DFT results

At the rVV10 level, trigonal Ge₃S₄Se₂ (P3m1) (remark: without LO-TO splitting) shows a top zone-centre optical mode of 358 cm^-1.
At the WC level, Pd4SnBi (F-43m) (remark: without LO-TO splitting) shows a top zone-centre optical mode of 283 cm^-1.
At the DFT (r2SCAN) level, chalcopyrite CdSiSb₂ (remark: without LO-TO splitting) shows a top zone-centre optical mode of 335 cm^-1.
At the DFT-LDA level, zinc-blende CdSe (remark: without LO-TO splitting) shows a top zone-centre optical mode of 177 cm^-1. Experimentally, it has a zone-centre TO phonon of 169 cm⁻¹ (zincblende, 300 K).